- Cu6NBr3 (Fm-3m): PET-OMat-S (machine-learned potential) frequency of the lowest Γ-point optical mode (negative values denote imaginary frequencies) -60.07 cm^-1
- GeBi2Te4, sheet: LDA theoretical bandgap energy 0.27 eV
- diplatinum silicide (Fm-3m): r²SCAN frequency of the lowest Γ-point optical mode (negative values denote imaginary frequencies) 161.8 cm^-1
- CoLiCsF4 (P4/mmm): r²SCAN total magnetic moment per atom 0.00 μB per atom
- HgCaF4 (Cmmm): GGA-PBE theoretical direct gap Eg,dir 2.521 eV
- TlSbSTe (Pmm2): r²SCAN+rVV10 (remark: doubtful) density of electronic states g(E) within roughly 0.4 eV on either side of the Fermi level 0.450 states/eV per atom
- SnGe (C2/m): GGA-PBE formation energy 0.14 eV atom⁻¹
- VMo2S4Se2, sheet: GGA-PBE (remark: doubtful) work function 5.42 eV